First-principles data

compound	system	theory	remark	segregation energy from a substitutional site in bulk Au (negative if bound) [eV]
Bi at the Σ9 (221)[1-10] symmetric tilt grain boundary in fcc Au	substituting on the most compressed Au site, one solute atom per 0.77 nm²	r²SCAN	this method missed its lab check	-0.06